First-principles data

compound	space group	functional	magnetic moment [μB/atom]
iron molybdenum oxide (FeMoO4)	P-421m, tetragonal	r2SCAN+U	0.00
lithium niobium sulfide (Li3NbS4)	P-43m, cubic	r2SCAN+rVV10	0.00
NaAgAl2S4	Pc	PBE	0.00
cesium sodium barium bromide (CsNaBaBr4)	Pnma, orthorhombic	HSEsol	0.00
strontium iridium vanadium oxide (Sr2IrVO6)	Fm-3m, cubic	r2SCAN	0.00
ZrTiNi2Si2	Pmn21	r2SCAN	0.00
lead titanium oxide (PbTiO3)	Pm-3m, cubic	LDA	0.00
titanium niobium sulfide (Ti2Nb3S2)	I4/mmm, tetragonal	r2SCAN	0.00